Te-site-doped ZnTe (F-43m) with 2.8×10²⁰ Cl atoms per cm³ (1.56% of that sublattice), periodic array of neutral dopants, at the undoped r2SCAN+rVV10 lattice, no spin-orbit coupling by TASK on r2SCAN geometries (remark: the same calculation in HSE06 missed its lab check) -> theoretical ΔEg on doping (host-like band edges) -0.212 eV
bixbyite In2O3 (Ia-3), Co on In's site, on the In site with 6 O neighbours at a mean 2.18 Å, net spin 4 μB at charge 0 and 3 μB at charge -1 by HSE06 (remark: the carrier changes its orbital on the way; a real capture probably passes through an excited state; such barriers missed their lab check, and real ones can be far lower) -> classical electron trapping barrier from configuration-coordinate potential energy curves, defect charge 0 before capture 0.03 eV, Marcus barrier for conduction-band electron capture by the 0 charge state 0.03 eV
SiO₂/Si(001) under 1.5% biaxial compressive strain, O atom (bonded to 1 Si at 1.53 Å; 0.0 Å from the defect's centre; 5.4 Å into the amorphous SiO2 from the interface) at an O dangling bond (backed by one Si) (charge -1; 5.4 Å into the amorphous SiO2 from the interface) in a stack by PBEsol ΔSCF on HSE06 geometries (remark: atoms' shifts narrowly missed their lab check; one small model of the interface) -> O 1s BE shift vs. the same atom without the defect -5.03 eV, O 1s core-level shift in the initial-state approximation, with respect to the same atom in the absence of the defect -4.11 eV, O 1s chemical shift due to final-state effects, relative to the same atom in the defect-free system -0.92 eV
an O vacancy with added F near the interface of orthorhombic Hf0.5Zr0.5O2(100) on amorphous Al2O3, 0.0 Å into the amorphous Al2O3 from interface 1 by HISS (remark: one site in one model; shallow levels aren't counted) -> thermodynamically stable charge state at EF = E_VBM of orthorhombic Hf₀.₅Zr₀.₅O₂ 1 e, thermodynamically stable charge state at EF = E_CBM of orthorhombic Hf₀.₅Zr₀.₅O₂ -1 e
AlN(0001) with 0.75 ML OH and 0.25 ML H₂O together capping every top Al atom, O atom (in C2H3O2; bonded to C; accepting 2 H bonds from O) of reacted acetic acid (split into C2H3O2 (on Al) and H (on O)), coverage 1.00 per nm² by r2SCAN on r2SCAN+rVV10 geometries (remark: the slab has an unscreened polarization field; the surface is metastable, as it has a lower form; other products may be lower) -> Bader charge on O in the ground state -1.23 e, net Bader charge of the core-ionized oxygen atom, core-hole charge included -0.70 e, gain in QTAIM electron population of the adsorbate due to the core hole (exaggerates the charge transfer) 0.16
clean (111)-oriented Cu₂O surface, C atom (in C2F3O2; bonded to 3 F and C) of reacted CF3COOH (split into C2F3O2 (on Cu) and H (on O)), coverage 0.81 per nm² by PBEsol ΔSCF on r2SCAN+rVV10 geometries (remark: not checked against measurements; another termination may be more stable; the surface is metastable, as it has a lower form; includes a rearrangement of the slab; other products may be lower; less sure, as electrons probably drifted into a level that the hole pulls down) -> C 1s XPS chemical shift referenced to the C atom bonded to C and 3 F in the free CF₃COOH molecule -2.07 eV
rutile SnO2 (P42/mnm), Zn on Sn's site, net spin 2 μB at charge 0 and 1 μB at charge -1 by HSE06 (remark: the same atoms are lower as another defect) -> offset ΔQ of the potential energy curve minima for charge states 0 and -1 3.34 amu^½ Å, peak atomic displacement for the 0/-1 charge-state pair 0.18 Å
MgO (Fm-3m), N on O's site next to a vacancy of O, charge 0, spin 1/2, about C2v symmetry, nucleus: O with 6 Mg at 2.06 to 2.14 Å, 3.68 Å from the atom with the most spin, mean of 4 alike by PBEsol on HSE06 geometries -> ¹⁷O isotropic hyperfine coupling constant -8.10 MHz, A_dip(¹⁷O) (A∥ = A_iso + 2A_dip) -1.86 MHz, quadrupolar coupling constant χ of oxygen-17 0.69 MHz, N↑ − N↓ in the atom's Voronoi cell 0.013 electrons
hydroxyl-covered monoclinic HfO₂(1̄11) with OH densities of 2.3 nm⁻² (terminal) and 2.3 nm⁻² (bridging), Hf atom (in C8H18HfO2; bonded to 2 O, and to 3 O of the surface) of the adsorbed product of the step O-H* + O-Hf(OtBu)3* → (O)2Hf(OtBu)2* + tBuOH (earlier: Hf(OtBu)4 binds at O-H and loses OtBu as tBuOH), coverage 0.76 per nm² by r2SCAN ΔSCF on r2SCAN+rVV10 geometries (remark: its lab check passed, but had no case like this; its calibration, in a metal, may not carry over; the product may have lower forms; less sure for a transition metal in a compound) -> Hf 4f7/2 binding energy (referenced to the vacuum level of the adsorbate-free surface, calibrated to one measured line) 21.00 eV
Q³ α-cristobalite SiO₂(101) surface (4.9 SiOH nm⁻²), loss peak (mostly the antisymmetric C-H stretch of CH3 bonded to Si) in the infrared difference spectrum (after less before, reacting groups only, field normal to the surface, 20 cm-1 line width) of the step O-SiMe3* + GaMe3 → O-GaMe2* + SiMe4 (earlier: SiMe3(NMe2) binds at O-H and loses NMe2 as HNMe2), 1.6 nm² cell by r2SCAN+rVV10 (remark: not checked against measurements; the product may have lower forms) -> lost infrared intensity, normalised to one cell and quoted for a single line of matching height 13 km/mol
Ge₄Se₃S (P1̄), rhenium on the germanium site, an ordered alloy, on the 2i site with 1 S + 2 Se neighbours at a mean 2.53 Å by HSE06 -> shortest Re–S bond length, q = +1 2.38 Å, off-center displacement of Re (charge state +1) 0.86 Å, shortest Re–S bond length, q = 0 2.40 Å, off-center displacement of Re (charge state 0) 0.94 Å, shortest Re–S bond length, q = -1 2.45 Å, off-center displacement of Re (charge state -1) 0.92 Å
amorphous In-Zn oxide (In:Zn = 1:2), In atom (with a share of the trapped electrons; neighbours O at 2.06, 2.07, 2.23 and 2.27 Å; nearest metal In at 2.66 Å; 2.91 Å from the defect) at interstitial H (charge -1; as a hydroxyl; nearest metals Zn at 2.4 Å, Zn at 2.5 Å, In at 2.9 Å, Zn at 3.0 Å and In at 3.1 Å) by LAK on r2SCAN geometries (remark: such values missed their lab check, which had only other elements; a learned potential made the glass; it may ionize in a larger cell; metals trap two of the electrons, and in HSE06 such forms are almost never as stable as charge +1; includes a lasting rearrangement of the glass; the sign means little, as η is near 1) -> C_Q(¹¹⁵In) -336 MHz, EFG asymmetry parameter η 0.91
a-InGaZnO (In:Ga:Zn = 1:4:1), O atom (neighbours Ga at 1.84 Å (which has 4 O), Ga at 1.97 Å (3 O), In at 2.14 Å (6 O); 2.52 Å from the defect) at an O vacancy with one H 2.6 Å away (charge -1; as H on metal; the missing O was bonded to 1 In and 2 Ga; the metals nearest to the vacant site are Ga at 1.4 Å, In at 1.9 Å, Ga at 2.1 Å, Zn at 3.1 Å and Ga at 3.4 Å) by LAK ΔSCF on r2SCAN geometries (remark: not checked against measurements; a learned potential made the glass; metals trap two of the electrons, and in HSE06 such forms are almost never as stable as charge +1; without the cell's charged background, about 0.2 eV higher per unit of positive charge) -> XPS chemical shift ΔEb of the O 1s level relative to its mean in the defect-free film -0.29 eV
a-InGaZnO (In:Ga:Zn = 1:2:1), O atom (bonded to 1 In and 2 Ga; to 2 In and 2 Ga without the defect; 3.34 Å from the defect) at an O vacancy holding one H (charge -1; as H on metal; the missing O was bonded to 1 In and 2 Ga; nearest metals Ga at 1.7 Å, Ga at 2.1 Å, Ga at 2.5 Å, In at 3.2 Å and In at 3.4 Å) by LAK on r2SCAN geometries (remark: such values missed their lab check; a learned potential made the glass; metals trap two of the electrons, and in HSE06 such forms are almost never as stable as charge +1; includes a lasting rearrangement of the glass) -> ¹⁷O QCC (C_Q) 4.41 MHz
A-type lanthanum oxide, calcium on the lanthanum site by r2SCAN -> shortest Ca–O bond length, q = +1 2.25 Å, off-center displacement of Ca (charge state +1) 0.31 Å, shortest Ca–O bond length, q = -1 2.29 Å, off-center displacement of Ca (charge state -1) 0.15 Å
a-Si₃N₄ with F and NH (rearranged structure), one impact of a neutral 25 eV H atom, incident along the normal, aimed at a point 0.1 Å from the highest Si atom, on a line that passes 0.69 Å from F 0.6 Å above the top and 0.10 Å from Si 0.8 Å below the top, slab at 0 K by r2SCAN molecular dynamics (remark: not checked against measurements; one trajectory, not a mean; a learned potential made the glass) -> final number of broken substrate bonds 0.00
barium and niobium co-doped Hf₀.₅Zr₀.₅O₂, monoclinic P21/c polymorph, 6.25% and 12.5% of cation sites respectively, stress-free, one quasi-random Hf13Zr13Nb4Ba2O64 cell by r2SCAN (remark: not checked against measurements; the monoclinic phase is strongly distorted) -> theoretical band gap Eg (counting any defect levels) 3.23 eV
O vacancy near the interface in HfO₂/SiO₂/Si(110), 1.9 Å into the amorphous SiO2 from interface 1, the upper (110) face of Si against SiO2, at a site bonded to 2 Si by HISS (remark: one site in one model; one charge is only metastable; a nearby site is lower; a lower state of another sort isn't counted; the same calculation in HSE06 missed its lab check) -> thermodynamic transition level ε(+1/0) relative to the Si valence band maximum -0.62 eV
SiH₃Cl(ads) → SiH₂Cl(ads) + H(ads) on Si-terminated IrSi(011), axes b < a < c, at an Cl precoverage of 8.9 nm⁻², 1.57 nm² cell by RPBE//rev-vdW-DF2 (remark: the saddle has no imaginary mode on a rigid slab; DFT didn't follow the whole path) -> change in transition-state energy from the clean surface, with both energies relative to the gas 1.49 eV
Hf₀.₅Zr₀.₅O₂ (polar orthorhombic, Pca2_1) co-doped with Al on 6.25% and Ti on 3.12% of cation sites, with charge-compensating vacancies on 1.56% of the O sublattice, stress-free, one quasi-random Zr15Hf14Al2TiO63 cell, single domain, axis 1 the long one and 3 along the polarization as counted from fluorite by r2SCAN (remark: not checked against measurements; uncertain, as one strain is very soft) -> piezoelectric modulus d33 -1.6 pm/V, piezoelectric modulus d31 -8.6 pm/V, piezoelectric modulus d32 -1.9 pm/V, piezoelectric modulus d15 -8.0 pm/V, piezoelectric modulus d24 13.5 pm/V
Al at the Σ9 (114)[11̄0] symmetric tilt grain boundary in fcc Rh, substituting for Rh, 0.82 solute atoms per nm² by PBEsol + Landauer transport (remark: the same calculation in r2SCAN missed its lab check on pure metals' clean boundaries; may not be converged) -> solute contribution to the specific grain boundary resistance 0.010 fΩ m², specific resistance 0.429 fΩ m², 1 − T̄ (T̄ = mean electron transmission probability) 50.3 %, areal Landauer conductance 1.171 ×10¹⁵ S/m²
a-GaZnO (Ga:Zn = 1:5), O atom (neighbours Zn at 1.95 Å (which has 4 O), Zn at 1.97 Å (4 O), Zn at 1.99 Å (4 O), Zn at 2.01 Å (4 O); 2.16 Å from the defect) at an O vacancy (charge +2; the missing O was bonded to 4 Zn; nearest metals Zn at 2.1 Å, Zn at 2.4 Å, Zn at 2.5 Å, Zn at 2.5 Å and Zn at 3.0 Å), 1 eV broadening, energy scale calibrated to ZnO's measured peak by r2SCAN with half a core hole (remark: not checked against measurements; a learned potential made the glass) -> O K-edge absorption cross section at the 1st of 3 peaks 1.12 Mb, O K-edge XAS intensity at the top of peak 2 of 3 (as a cross section) 0.94 Mb, O K-edge XANES peak cross-section (peak 3 of 3) 0.56 Mb
amorphous InGaZnO4 with 6.9 OH per nm², gain peak (mostly the bend of OH bonded to Ga and In) in the infrared difference spectrum (after less before, reacting groups only, field normal to the surface, 20 cm-1 line width) of the step O-AlCl2* + H2O → O-AlCl(OH)* + HCl (earlier: AlCl3 monomer binds at O-H and loses Cl as HCl), 1.2 nm² cell by r2SCAN+rVV10 (remark: such values missed their lab check in r2SCAN+rVV10; one small patch, and a learned potential made the glass; noisy force constants; the product may have lower forms) -> vibrational frequency in the harmonic approximation 1118 1/cm
GaN (wurtzite), Mg content 16.7% and Zr content 16.7% of cation sites, (0001) film at +2% biaxial strain, one quasi-random Ga32Mg8Zr8N48 cell, uniform polarization reversal through the layered hexagonal structure by r2SCAN+rVV10 -> anion switching displacement relative to the cations (mean) 1.094 Å, path-averaged Z* per anion -3.08 e
fluorinated m-ZrO₂(001), 7.5 F nm⁻² in bridging sites, recoil ejection of O from the surface, kick along the outward normal to the O atom, which has 3 O-Zr bonds to the surface and lies 1.75 Å below the highest atom, 1.07 nm² cell at 0 K, one trajectory after a recoil of 12.27 eV by r2SCAN molecular dynamics -> magnetisation integrated within the O's atomic spheres at t = 43.21 fs 1.14 Bohr magnetons, magnetisation integrated within the O's atomic spheres at t = 55.35 fs 1.27 Bohr magnetons, magnetisation integrated within the O's atomic spheres at t = 67.43 fs 1.35 Bohr magnetons, magnetisation integrated within the O's atomic spheres at t = 84.11 fs 1.39 Bohr magnetons
4H-silicon carbide (P6₃mc), boron-magnesium pair (B(C)–Mg(Si)), on the hexagonal site of C and the hexagonal site of Si, net spin 0 μB at charge +3 and 1 μB at charge +2, in a metastable form at charge +2 by HSE06 + one-dimensional multiphonon theory (remark: it has rearranged away from the named sites; the same atoms are lower as another defect; one charge is never the lowest (negative U); the repulsion is overstated; such values missed their lab check badly, and real capture can be far faster) -> σp(T = 300 K) for direct multiphonon capture of a hole at a defect of charge +2 3.4e-22 cm², σp(T = 150 K) for direct multiphonon capture of a hole at a defect of charge +2 6.6e-24 cm², σp(T = 450 K) for direct multiphonon capture of a hole at a defect of charge +2 3.5e-21 cm², Cp (300 K, direct multiphonon capture, defect charge q = +2 before capture) 3.1e-15 cm³/s, apparent activation energy Eσ for hole capture at charge +2, from the cross-section near 300 K 0.15 eV
a-InZnO (In:Zn = 5:1), In atom (bonded to 5 O at 2.11 to 2.22 Å), defect-free, quenched sample 7 by r2SCAN (remark: such values missed their lab check, which had only other elements; a learned potential made the glass) -> C_Q(¹¹⁵In) 113 MHz, EFG asymmetry parameter η 0.85
single F atom bound to the Si-terminated tetragonal WSi₂(112) slab already carrying 4.8 Cl adatoms per nm², 1.24 nm² cell by optB88-vdW//rev-vdW-DF2 (remark: the same calculation in rev-vdW-DF2 missed its lab check on clean surfaces; the surface itself rearranges; the layer rearranges into a higher form than its reference, and a lower one may exist) -> adsorbate binding energy (negative = attractive) -4.97 eV, adsorption energy relative to that on the clean surface (positive = destabilized) 0.67 eV
titanium (P6₃/mmc), dissolved Rh by RPBE on r2SCAN geometries (remark: the same calculation in r2SCAN missed its lab check) -> equilibrium activation enthalpy of interstitial diffusion, with its most stable site as the zero of energy 1.77 eV
Ge–H bond of GeH₂(GeH₃)–H, a germanium cluster model, cleaved by OH⁻ with N(CH₃)₄⁺ in water, 3 further explicit waters, etchant at 1 mol/L, its parts already together, direct path with no adduct by LC-ωPBE-D3(BJ)/SMD//B3LYP-D4 (remark: this method missed its lab check; the change with temperature is unreliable; rough, as its top isn't a saddle; ωB97M-V's barriers for Ge and SiGe are far above those from measured etch rates) -> log10 of the Eyring rate constant per bond (s⁻¹) at 80 °C and 1 M preassociated etchant -5.6
zircon-type hafnium silicate, titanium-vacancy pair (Ti(Hf)–V(O)), charge -1, spin 1/2, about Cs symmetry, nucleus: O with 1 Si at 1.61 Å, 1 Ti at 2.11 Å and 1 Hf at 2.20 Å, 2.11 Å from the atom with the most spin by DD-PBE0 on HSE06 geometries -> ¹⁷O isotropic hyperfine coupling constant 4.92 MHz, A_dip(¹⁷O) (A∥ = A_iso + 2A_dip) -1.72 MHz, quadrupolar coupling constant χ of oxygen-17 3.09 MHz, N↑ − N↓ in the atom's Voronoi cell 0.016 electrons
WSe2, recoiling Se atom, 2H polytype, bonded to 3 W, 150-atom cell at 0 K, at r2SCAN+rVV10's lattice, kicked about 3° off the line of one of its bonds, towards that neighbour, 3° from pointing at a bonded neighbour, 46° from the c axis, on a line that passes 0.1 Å from the W atom 2.5 Å ahead, one trajectory after a recoil of 35.7 eV by r2SCAN molecular dynamics -> t(E_pot,max) 130.8 fs, distance between the recoiling atom and its original site at the time of maximum PE 2.36 Å, Se–Se distance of closest approach in the simulation cell 1.98 Å, d_min(Se–W) reached in the cell 1.53 Å, W–W distance of closest approach in the simulation cell 2.23 Å